DFT results

Calculations on the (1 0 $\bar{1}$) surface of AlGaO$_{3}$ (P2$_{1}$/c, No. 14) (slab: large) with the study of adsorption in HSE06 (starting from r2SCAN's structures) yield an OH adsorption energy (HSE06) of 1.39 eV.
With the study of adsorption in HSE06 (starting from r2SCAN's structures), we obtain for the (0001) surface of Ta$_{4}$Ni$_{3}$Ba$_{8}$O$_{24}$ (R$\bar{3}$m, No. 166) (slab: large) an OH adsorption energy (HSE06) of 2.20 eV.